According to r²SCAN (on a learned potential's structures, which DFT didn't relax again where its forces were small, with any size correction from that potential's own relaxations), Ba2Ca2SnSbF (Cmcm) (ion: Ca, by: vacancy, directions: 1) has a migration barrier for Ca by vacancies of 0.44 eV.

According to r²SCAN (on a learned potential's structures, which DFT didn't relax again where its forces were small, with any size correction from that potential's own relaxations), CaY2O4 (Fd-3m) (ion: Ca, by: vacancy, directions: 1) has a migration barrier for Ca by vacancies of 0.37 eV.

At the r²SCAN (on a learned potential's structures, which DFT didn't relax again where its forces were small, with any size correction from that potential's own relaxations) level, CaGa2O4 (P21/m) (ion: Ca, by: vacancy, directions: 1) shows a migration barrier for Ca by vacancies of 0.47 eV.